formula  symmetry  functional  remark  frequency of the lowest Γ-point optical mode (negative values denote imaginary frequencies) [cm⁻¹]
hexagonal Zr₃Au₃Cu₂  P-62m, no. 189  SevenNet-l3i5 (machine-learned potential)  doubtful: it relaxed to a cell whose proportions differ from the given one's by over 8%  52.88
CaMg2S3  P-3m1  DFT (PBEsol)  -  129.1
tetragonal magnesium selenate (MgSeO₄)  I-4, no. 82  DFT (r2SCAN)  -  99.86
tetragonal LaRuNiAs₂  P4/nmm, no. 129  DFT (PBEsol)  -  90.12
hexagonal Mo₂CSi  P-6m2, no. 187  PET-MAD-S 1.6 (machine-learned potential)  -  179.1
tetragonal Mg₄Pt₅Cu  P4/mmm, no. 123  MACE-MPA-0 (machine-learned potential)  -  44.38
monoclinic TiCoNi₂Si₂  P2₁/m, no. 11  PET-OMat-S (machine-learned potential)  -  112.9
tetragonal Ta₂MnRu  P4/mmm, no. 123  MACE-MPA-0 (machine-learned potential)  -  91.28
orthorhombic Cd₄HgSeTe₄  Imm2, no. 44  DFT (PBEsol)  -  22.08
hexagonal Sc₄InSnC₂  P-6m2, no. 187  SevenNet-0 (machine-learned potential)  -  44.79
tetragonal Ti₄CuBi₂  I4/mcm, no. 140  PET-MAD-S 1.6 (machine-learned potential)  -  61.52
TiPd4  I4/m  EAM (force field)  -  116.5
MoPt3Ni3  P63/m  SevenNet-l3i5 (machine-learned potential)  -  57.60
orthorhombic TaPt₂  Pnma, no. 62  DFT (PBEsol)  -  77.52
tetragonal SrZn₂InGa  I4mm, no. 107  PET-OMat-S (machine-learned potential)  -  30.66
hexagonal Hf₆GaBi₂  P-62m, no. 189  DFT (PBEsol)  -  71.65
tetragonal SnGe₄  I4₁/a, no. 88  SevenNet-l3i5 (machine-learned potential)  -  64.97
HfZrCoSi2  I-4m2  PET-OMat-S (machine-learned potential)  -  90.15
rhombohedral BaLa₂Co  R3m, no. 160  DFT (r2SCAN)  -  22.97
monoclinic Rb₂VSe₅  C2, no. 5  MACE-MPA-0 (machine-learned potential)  not the ground state  22.70
tetragonal La₄SnSe₃  I4/mmm, no. 139  PET-MAD-S 1.6 (machine-learned potential)  -  44.91
Ca3Mg4La  P4/mmm  MACE-MPA-0 (machine-learned potential)  -  56.92
monoclinic PbSn₄Se₅  C2/m, no. 12  MACE-MPA-0 (machine-learned potential)  -  33.40
SrCoSeO6  P312  DFT (PBEsol)  -  123.4